Computed values

PBE predicts that RuCoNi2Si8 [P4mm] (-1% biaxial strain in the (001) plane) has an average volume per atom of 13.5 Å^3/atom. PBE0@PBE predicts that Sb₂SSeTe [R3m] has a calculated minimum direct band gap of 1.106 eV. LDA predicts that NbMoTiVSi₄ [Pmm2] (+1.2% biaxial strain in the (010) plane) has an average volume per atom of 14.3 Å^3/atom. PBEsol gives HfGeSi₄N₈ [Pm] (-1.2% biaxial strain in the (001) plane) a unit-cell edge length a of 7.709 Å, a lattice parameter b of 2.979 Å, a lattice constant c of 7.836 Å, a crystal density of 4.902 g/cm^3, a mean nearest-neighbour distance of 1.756 Å and a minimum first-shell coordination distance d_min of Hf of 1.944 Å.